First-principles data

[rev-vdW-DF2] cyclo[CCH2CH2CHCHCH2CH2CH] adsorbed on Ir(111) precovered with 3.7 N per nm², supercell area of 1.61 nm²: smallest bond length between C of the adsorbate and Ir of the surface = 2.06 Å, longest C–C bond in the adsorbed species = 1.55 Å